Computed values

Compound & Symmetry & Theory & Volume dependence of the magnetic moment, ∂ln m/∂ln V & Hydrostatic bulk modulus [GPa] \\
\hline
monoclinic NiBi12O20 & C2 & r2SCAN+U & 0.06 & 49.3 \\